Calculated properties

When unstrained ZnO (zinc blende, F-43m) is measured, the band gap is 3.27 eV. With GW (G0W0 from LDA), we obtain for B3 ZnO (+1.5% [111] uniaxial strain) a computed Eg^dir of 2.122 eV.

With DFT (PBE), we obtain for ordered PtGe₀.₂₅Si₀.₇₅ (space group R3m) (remark: doubtful: it includes the strain energy of another functional's geometry) an E_f of -0.45 eV atom⁻¹.